DFT results

MoRuSi (F-43m) was studied in r2SCAN+rVV10, where its average volume per atom equals 16 Å³/atom.

TlBa2F7 (P2_1/c) was studied in r2SCAN+rVV10, where its G-modulus equals 28 GPa and its modulus of elasticity in tension equals 73 GPa.